Calculations on a surface Hf atom (bonded to 6 O, and to N of the adsorbate; 1.5 Å below the adsorbate-free surface's top heavy atom) beside the adsorbed product of the step O-H* + O-Hf(C5H5)(NMe2)2* → (O)2Hf(C5H5)(NMe2)* + HNMe2 (earlier: HfCp(NMe2)3 binds at O-H and loses NMe2 as HNMe2) on hydroxylated m-HfO2(-111) slab with 2.3 singly coordinated and 2.3 bridge-bonded OH groups per nm² of surface (at a coverage of 0.76/nm²) with r²SCAN ΔSCF on r²SCAN+rVV10 geometries (remark: its lab check passed, but had no case like this; its calibration, in a metal, may not carry over; the product may have lower forms; less sure for a transition metal in a compound) yield a BE(Hf 4f7/2) relative to E_vac of the surface prior to adsorption (single-line experimental calibration) of 21.25 eV.